CdZr₃C₂Te (P3m1), (0001) surface plane
functional: DFT (r2SCAN)
surface energy: 0.45 J/m2

Mg3Hf2Ta2N8 (C2/m), (11-1) surface
functional: DFT (r2SCAN)
remark: may be polar
surface energy: 1.27 J/m2

ZrSiSb (I4/mmm), (114) surface plane
functional: DFT (r2SCAN)
surface energy: 1.08 J/m2

MoGdN₃ (C2/c), (110) surface plane
functional: DFT (r2SCAN)
surface energy: 1.06 J/m2

PtZn₂O₄ (Cmm2), (001) surface plane
functional: DFT (r2SCAN)
remark: may be polar
surface energy: 1.36 J/m2

Zn₄Sr₄Ge₁₉ (I4̄3m), (110) surface plane
functional: DFT (r2SCAN)
remark: may be polar
surface energy: 0.81 J/m2

GaY₅SiS₃ (Cm), (001) surface plane
functional: DFT (r2SCAN)
surface energy: 0.96 J/m2

Sr2MgTeO6 (C2/m), (111) surface
functional: DFT (r2SCAN)
surface energy: 1.44 J/m2